Computed values

Crystal, Symmetry, Method, Volume [Å³ per atom]
Zn3Hg2S4Se, "I-4m2, No. 119", DFT-r2SCAN, 22.6
Ni3Co2, "C2/c, No. 15", DFT-PBEsol, 10.4
Li2HgGeS2Se2, "Fmm2, No. 42", PET-MAD-S 1.6 (machine-learned potential), 23.0
CaNaAuGeS4, "C2, No. 5", MACE-MPA-0 (machine-learned potential), 24.4